ordered In0.5Ga0.5S in R3m, no. 160, under biaxial strain of -3% in the (0001) plane, other dimensions fixed / r2SCAN+D3(BJ) / mean nearest-neighbor separation: 2.397 Å / shortest Ga–X distance (X in the first shell): 2.330 Å / maximum distance from Ga to its first-shell neighbors: 2.603 Å
ordered InSn0.5Ge0.5S2 in P2/m, no. 10 / HSE06 / mean density of states in a window of roughly ±0.2 eV centred on E_F: 0.336 states/eV per atom / G_VRH: 24.04 GPa / Young's modulus (Voigt–Reuss–Hill average): 63.89 GPa / polycrystalline Poisson's ratio ν (Hill average): 0.329 / aggregate compressional wave velocity V_P: 4.285 km s⁻¹ / speed of sound (shear waves, polycrystal): 2.164 km s⁻¹
Cu2Sr in Fd-3m, no. 227 / r²SCAN / E_f: 0.11 eV per atom
Al4CuTi in Cmmm, no. 65 / PBEsol / mean density of states in a window of roughly ±0.2 eV centred on E_F: 0.533 states/eV per atom / G_VRH: 42.34 GPa / Young's modulus (Voigt–Reuss–Hill average): 109.1 GPa / polycrystalline Poisson's ratio ν (Hill average): 0.289 / aggregate compressional wave velocity V_P: 6.464 km s⁻¹ / speed of sound (shear waves, polycrystal): 3.523 km s⁻¹
NbTiLa2Ge2 in P-4m2, no. 115, +2% biaxial strain parallel to (001) / r²SCAN / softest optical mode frequency at q = 0 (negative if unstable): 75.99 cm-1
SnPbSSe in R-3m, no. 166 / HSE03 (remark: doubtful: the gap is so narrow that the bands may be crossed or inverted) / calculated direct gap E_g,dir: 0.122 eV
Hg3STe2 in Cmc2_1, no. 36 / PET-OMAD-S (machine-learned potential) / K_0: 46 GPa
MgPtPd2 in P4/mmm, -2% biaxial strain in the (001) plane / vdW-DF-cx (remark: without LO-TO splitting) / highest-frequency Γ mode without LO–TO splitting: 296 cm-1
Ba3Hf2O7 in I4/mmm, +1.5% biaxial strain in the (100) plane, other dimensions held / PBEsol / softest optical mode frequency at q = 0 (negative if unstable): 57.40 cm-1 / orientationally averaged electronic relative permittivity ε_r,∞: 4.537 / long-wavelength index of refraction (isotropic average): 2.130
ordered GaTe0.75Se0.25 in Pm, no. 6, strained +1.5% in shear between [100] and [010] / PET-OMat-S+D3(BJ) (machine-learned potential) / softest optical mode frequency at q = 0 (negative if unstable): 42.92 cm-1
Al2CaS4 in P-42m, no. 111 / LDA / conduction-band effective mass: 0.32 m₀
AlZn2Y3Mg3 in P-62m, no. 189 / PBEsol / E_f: -0.27 eV per atom
ordered HgIn0.5Al0.5I2 in P1, no. 1, +1.5% biaxial strain parallel to (001) / HSE06 / calculated VBM–CBM gap: 2.62 eV
Pb2VI6 in C2/m, no. 12, fixed VSn2I6 cell / LC-ωPBE / max. atomic spin moment m_s: 2.833 Bohr magnetons
Ga2AsSb in P3m1, on the lattice of Al2AsSb / Hartree-Fock / calculated direct gap E_g,dir: 5.277 eV; vs experiment: unstrained GaAs0.5Sb0.5 (alloy, F-43m): band gap 0.81 eV
CuRh2Ge in P4/mmm, no. 123 / r²SCAN / mean atomic volume: 13.1 Å3/atom